Calculated properties

rock-salt zirconium nitride, (001) plane strained biaxially by +2%
functional: DFT-PBEsol
lowest zone-centre optic mode frequency (negative when imaginary): 445.8 cm-1

BaPbF4 [R-3m]
functional: SevenNet-l3i5 (machine-learned potential)
lowest zone-centre optic mode frequency (negative when imaginary): 29.32 cm-1

ilmenite cadmium titanate, (0001) plane strained biaxially by +1%
functional: DFT-PBEsol
lowest zone-centre optic mode frequency (negative when imaginary): 111.0 cm-1
average ε∞: 5.796
static refractive index n(0) averaged over directions: 2.408
optical birefringence (extraordinary minus ordinary): -0.186

AsAlO3 [R3m]
functional: PBEsol+D3(BJ)
lowest zone-centre optic mode frequency (negative when imaginary): 260.5 cm-1

KYS2 [R-3m], +3% strain applied along the [1-100] axis
functional: DFT-PBE
lowest zone-centre optic mode frequency (negative when imaginary): 95.93 cm-1
average ε∞: 4.759
static refractive index n(0) averaged over directions: 2.182

pyrite iridium oxide
functional: DFT-PBEsol
lowest zone-centre optic mode frequency (negative when imaginary): 187.9 cm-1

MgCdPI [P3m1], -1% biaxial strain in the (0001) plane
functional: PBEsol+D3(BJ)
lowest zone-centre optic mode frequency (negative when imaginary): 33.02 cm-1

ordered Ge0.5Si2.5N4 [I-4]
functional: DFT-PBE
lowest zone-centre optic mode frequency (negative when imaginary): 219.7 cm-1

ordered TaAs0.5P0.5 [Imm2], +1.5% strain applied along the [010] axis
functional: DFT-PBE
lowest zone-centre optic mode frequency (negative when imaginary): 127.4 cm-1

trigonal tellurium, -1.5% strain applied along the [1-100] axis
functional: PBE+D3(BJ)
lowest zone-centre optic mode frequency (negative when imaginary): 79.19 cm-1

fluorite-type CoSi2 [Fm-3m], -0.75% biaxial strain in the (001) plane
functional: DFT-PBEsol
lowest zone-centre optic mode frequency (negative when imaginary): 333.6 cm-1

FeTeSe [Pmn21], [010] axis strained by +1.5%, remaining dimensions unchanged
functional: PET-OMat-S (machine-learned potential)
lowest zone-centre optic mode frequency (negative when imaginary): 113.8 cm-1

ordered Ba1.5Sr0.5TiO4 [Amm2]
functional: MACE-MPA-0 (machine-learned potential)
lowest zone-centre optic mode frequency (negative when imaginary): -134.4 cm-1

cubic antiperovskite Ba3NAs, -0.5% strain applied along the [111] axis
functional: DFT-PBEsol
lowest zone-centre optic mode frequency (negative when imaginary): -226.4 cm-1

SnSSe, 2D sheet
functional: DFT (LDA)
lowest zone-centre optic mode frequency (negative when imaginary): -103.8 cm-1

ordered Ba0.5Sr0.5HfO3 [Imm2]
functional: DFT-PBEsol
lowest zone-centre optic mode frequency (negative when imaginary): 18.33 cm-1
average ε∞: 4.586
static refractive index n(0) averaged over directions: 2.142

W2TeO9 [Cmmm]
functional: PET-OMat-S (machine-learned potential)
lowest zone-centre optic mode frequency (negative when imaginary): 38.99 cm-1

AuCu2 [P-3m1], -2% strain applied along the [0001] axis
functional: EAM (force field)
lowest zone-centre optic mode frequency (negative when imaginary): 85.69 cm-1

Pd3Au3Al2 [R-3m]
functional: MACE-MPA-0 (machine-learned potential)
lowest zone-centre optic mode frequency (negative when imaginary): 54.10 cm-1

L12 Ni3Mn [Pm-3m]
functional: DFT-PBEsol
lowest zone-centre optic mode frequency (negative when imaginary): 221.2 cm-1

SnMoS4 [Imma]
functional: SevenNet-0 (machine-learned potential)
lowest zone-centre optic mode frequency (negative when imaginary): -60.73 cm-1

zinc indium telluride (ZnIn2Te4) [I-4]
functional: PET-OMat-S (machine-learned potential)
lowest zone-centre optic mode frequency (negative when imaginary): 50.09 cm-1

Mg2H2O3, sheet
functional: PET-OMat-S+D3(BJ) (machine-learned potential)
lowest zone-centre optic mode frequency (negative when imaginary): 138.8 cm-1

L12 TiNi3 [Pm-3m]
functional: PET-OMat-S (machine-learned potential)
lowest zone-centre optic mode frequency (negative when imaginary): 199.6 cm-1

CaCdCl4 [P2/m]
functional: PBE+D4
lowest zone-centre optic mode frequency (negative when imaginary): 51.61 cm-1

CsK [Pm-3m], -1% biaxial strain in the (001) plane
functional: PET-OMat-S (machine-learned potential)
lowest zone-centre optic mode frequency (negative when imaginary): 43.71 cm-1

CuGaSeTe [P4/mmm]
functional: DFT-r2SCAN
lowest zone-centre optic mode frequency (negative when imaginary): -42.05 cm-1

B4Sb3P [P-43m]
functional: PET-OMAD-S (machine-learned potential)
lowest zone-centre optic mode frequency (negative when imaginary): 121.0 cm-1

ordered Sn0.5Si0.5O2 [Cmmm], (010) plane strained biaxially by +0.75%
functional: DFT-PBEsol
lowest zone-centre optic mode frequency (negative when imaginary): 147.8 cm-1
average ε∞: 4.145

ordered Mg0.5Zn0.5O [P3m1], (0001) plane strained biaxially by +1.6%
functional: DFT-PBE
lowest zone-centre optic mode frequency (negative when imaginary): 136.9 cm-1
average ε∞: 3.811

AgCuO [Cmme], +3.6% uniaxial strain along [001]
functional: DFT-PBE
lowest zone-centre optic mode frequency (negative when imaginary): 26.65 cm-1

PdCu3As2 [P-4m2]
functional: MACE-MPA-0 (machine-learned potential)
lowest zone-centre optic mode frequency (negative when imaginary): 49.90 cm-1